DFT results

Q: What does r2SCAN+rVV10 give for the reaction Nb-O + H2 → Nb-H + H-O of one molecule with one Nb-O bond in Nb2O5 with an amorphous structure (pre-reaction complex at a representative 2 Å Nb–O bond, attacked Nb coordinated by 6 O, leaving O by 2 Nb at 163° to that bond) (remark: a learned potential made the glass)?
A: The Bader charge of the attacked Nb is 2.86 e, the Bader charge of the leaving O is -1.14 e, the Bader charge of the molecule's attacking H is 0.00 e and the Bader charge of the transferred H is -0.02 e.